| Formula | Symmetry | Case | Method | Remark | Result |
|---|---|---|---|---|---|
| tetragonal barium titanate | P4mm | substitutional sodium impurity at the barium site (NaBa) | HSE06 | the perfect host is probably unstable at 0 K; the host's gap is unsure; not checked against measurements | (−/+) level relative to the valence band maximum 0.61 eV; (−/+) level's depth below the conduction band minimum 2.75 eV |
| Pbcn HfO2 (010) slab in vacuum (4 cation layers) | - | indexed with a = 4.9 Å, b = 5.7 Å, c = 5.2 Å, no adsorbates | r2SCAN+rVV10 | not checked against measurements | d_1,2 (cation layers numbered from the surface, mean of both surfaces) 2.787 Å; d_2,3 (cation layers numbered from the surface, mean of both surfaces) 2.826 Å |
| carbon (C) | Fd-3m | substitutional ruthenium (RuC), neutral charge state | PBEsol (partly with r2SCAN force constants) + T-matrix and Boltzmann transport | the same calculation in r2SCAN missed its lab check; from a small supercell, whose images affect the defect strongly | threshold defect concentration (10% decrease in lattice thermal conductivity κ_lat, 300 K) 1.5e+18 cm⁻³; threshold defect concentration (50% decrease in lattice thermal conductivity κ_lat, 300 K) 2.2e+19 cm⁻³ |
| Zr(NEtMe)4 adsorbed on bare Co(0001) | - | molecular adsorption, coverage 0.68 nm⁻² | rev-vdW-DF2 | - | d_min(Zr_ads-Co_surf) 3.02 Å |
| amorphous In-Zn mixed oxide with a molar In-to-Zn ratio of 1:1 | - | O atom (bonded to 4 In; 3.14 Å from the defect) at interstitial H (charge -1; as a hydroxyl; nearest metals Zn at 2.7 Å, In at 2.7 Å, In at 2.8 Å, Zn at 2.8 Å and In at 3.0 Å) | HSE06 on r2SCAN geometries | such values missed their lab check; a learned potential made the glass; it may ionize in a larger cell; metals trap two of the electrons, and in HSE06 such forms are almost never as stable as charge +1; includes a lasting rearrangement of the glass | ¹⁷O quadrupole coupling C_Q (eQV_zz/h) -1.03 MHz |
| amorphous InGaZnO4 cooled from the melt at 270 K/ps | - | O atom (bonded to 1 In, 1 Ga and 2 Zn at 1.83 to 2.24 Å), quenched structure 3, no defects | r2SCAN with semicore states | such values missed their lab check; a learned potential made the glass | ¹⁷O quadrupole coupling C_Q (eQV_zz/h) 2.78 MHz |
| W (110), bare | - | Mo(C6H6)2 adsorbed on a full inhibitor layer of bis(dimethylamino)dimethylsilane (bound by SiMe2(NMe2)2 → SiC4H12N* + C2H6N*; 1.3 per nm²), less one molecule per cell,, lateral cell area 1.48 nm², under 10 Pa of gas | transition-state theory on r2SCAN+rVV10 | not checked against measurements; a structure isn't fully relaxed; with estimated vibrations | log10(θ) at adsorption-desorption equilibrium for the intact molecule, 250 °C, reactions ignored 0.0 |
| Ge(001)-(2×1) with no spectator adsorbates around the reaction site | - | reaction SiH2Cl* → SiH2* + Cl* (decomposition of an adsorbed fragment; the group's Cl moves to a surface Ge atom that is three or more bonds from its site, and its Si atom bonds to a surface Ge atom that is two bonds from its site) at the two atoms of one dimer (Ge-SiH2Cl and Sn-Cl), slab model with a 2.56 nm² lateral cell | RPBE//r2SCAN+rVV10 | r2SCAN+rVV10 missed its lab check on barriers; a higher saddle may lie on the way; a lower path may exist; a state with two lone dangling bonds may have a lower, spin-polarized form; other bonds change too | forward reaction barrier, E_a,fwd 1.35 eV; barrier for the reverse reaction 0.52 eV |
| yttrium- and fluorine-doped tetragonal HfO2 (space group P42/nmc) with Y on 12.5% of the cation sites and F on 6.25% of the anion sites | - | 0 GPa, Hf28Y4O60F4 quasirandom supercell, single configuration | r2SCAN | the same calculation in r2SCAN+rVV10 missed its lab check; the tetragonal cell is distorted, and is tetragonal only on average; linear only in small fields | mean static dielectric constant at fixed strain 33.1; lowest eigenvalue of the clamped static dielectric tensor 24.9; intermediate principal low-frequency dielectric constant at constant strain, ionic plus electronic 28.6; maximum principal value of the clamped static dielectric tensor (constant strain) 45.9 |
| Mo self-diffusion along the Σ3 (112)[1-10] symmetric tilt grain boundary in bcc Mo | - | - | r2SCAN | this method missed its lab check | diffusion barrier of the Mo vacancy along [1-10] 1.36 eV; diffusion barrier of the Mo vacancy along [11-1] 1.11 eV; E_m of the Mo self-interstitial along [11-1] 0.00 eV |
| monoclinic (P21/c) Hf0.5Zr0.5O2 with Sc on 3.12% of the cation sites and P on 3.12% of the cation sites | - | stress-free, one quasi-random Hf15Zr15ScPO64 cell | HSE06 | - | mean static dielectric constant at fixed strain 18.5; lowest eigenvalue of the clamped static dielectric tensor 15.9; intermediate principal low-frequency dielectric constant at constant strain, ionic plus electronic 19.0; maximum principal value of the clamped static dielectric tensor (constant strain) 20.5 |
| α-cristobalite SiO2(101) with 4.9 Q³ silanols/nm² | - | Ge atom (in Cl3GeH2HfO3; bonded to 3 O, and to O of the surface) of the adsorbed product of the step Ge-O-H* + HfCl4 → Ge-O-HfCl3* + HCl (earlier: GeCl4 binds at O-H and loses Cl as HCl, then H2O replaces the grafted group's Cl with OH, releasing HCl (three times)), coverage = 0.61/nm2 | HSE06 ΔSCF on r2SCAN+rVV10 geometries | not checked against measurements; a 3p hole stands in for the 3d one; the product may have lower forms | Ge 3d5/2 XPS peak shift in binding energy, referenced to Ge with 4 bonded Cl neighbours in GeCl4 vapour -1.59 eV |